First-principles data

Task: estimate the PBEsol on HSE06 geometries result for an Y dopant on a Hf site (Y_Hf) in ordered Hf₀.₅Zr₀.₅O₂ [Pc] (polar orthorhombic phase, Hf and Zr in alternate (001) planes, charge 0, spin 1/2, about C1 symmetry, nucleus: Zr with 7 O at 2.03 to 2.29 Å, 2.29 Å from the atom with the most spin) (remark: a lower, rearranged state exists; the defect's images may have set the spin's place).
Answer: quadrupole coupling eQVzz/h of ⁹¹Zr -33.5 MHz and net spin on the atom (in its Voronoi cell) -0.004 electrons

Q: What does optB86b-vdW on r²SCAN geometries give for Rh hopping between interstitial positions in vanadium aluminum carbide (V₂AlC) [P6₃/mmc] (remark: not checked against measurements)?
A: The migration barrier (within the (001) plane) is 0.23 eV and the solution energy at the highest saddle (against bulk Rh) is 2.25 eV.